Computed values

Within r2SCAN+D3(BJ), an ultrathin sheet of VMgI4 [P2/m, no. 10] (2 layers) (remark: doubtful) is found to have a mean electron effective mass of 1.38 m_e.

Within r²SCAN, IrAsTe [Pca21, no. 29] is found to have a mean electron effective mass of 0.79 m_e.

Within r2SCAN+D3(BJ), an ultrathin sheet of HgHI [P1, no. 1] (1 layer) is found to have a mean electron effective mass of 0.33 m_e.

Within r²SCAN, Al2GaPSb2 [Cm, no. 8] is found to have a mean electron effective mass of 0.24 m_e.

Al4ScLa3O12 [Im-3m, no. 229] was studied in r²SCAN, where its mean electron effective mass equals 0.96 m_e.

Within r²SCAN, Li3PS3O [Cm, no. 8] is found to have a mean electron effective mass of 0.77 m_e.

Within PBEsol, Zn4CdSe3Te2 [Imm2, no. 44] is found to have a mean electron effective mass of 0.07 m_e.

Hg2Cu4Si2S4Te3Se [P1, no. 1] was studied in r²SCAN, where its mean electron effective mass equals 0.11 m_e.

Within r²SCAN, Hg2CdZn2Se2Te3 [Cm, no. 8] is found to have a mean electron effective mass of 0.05 m_e.

Cs2HfBr2Cl3I [Fmm2] was studied in LDA (remark: doubtful), where its mean electron effective mass equals 1.46 m_e.

Ag2BeSiSe4 [I-4, no. 82] was studied in WC, where its mean electron effective mass equals 0.13 m_e.

GaAlS2I2 [Pc, no. 7] was studied in HSE06+D3(BJ), where its mean electron effective mass equals 0.46 m_e.

Zn4Se2STe [I-42m, no. 121] was studied in r2SCAN-L, where its mean electron effective mass equals 0.13 m_e.

AlAsO4 [P21, no. 4] was studied in r2SCAN+D4, where its mean electron effective mass equals 0.54 m_e.

Y4AlGa3O12 [P-1] was studied in r²SCAN, where its mean electron effective mass equals 0.50 m_e.

Ga2ScYO6 [P-3, no. 147] was studied in r²SCAN, where its mean electron effective mass equals 0.41 m_e.